Computed values

Task: estimate the SCAN result for Nb6C5N (space group P-31m) (remark: doubtful: it includes the strain energy of another functional's geometry).
Answer: NbN–NbC mixing energy (P63/mmc endmembers as reference) -7.032 meV atom⁻¹

Task: estimate the SCAN result for Nb3C2N (space group P6_322) (remark: doubtful: it includes the strain energy of another functional's geometry).
Answer: NbN–NbC mixing energy (P63/mmc endmembers as reference) -2.199 meV atom⁻¹